r²SCAN+rVV10 gives LaFeAl2O6 (R3) (remark: not the ground state) a theoretical widest band gap in the vicinity of the Fermi level of 1.791 eV and a theoretical energy of the lowest unoccupied state relative to the highest occupied state of 1.791 eV.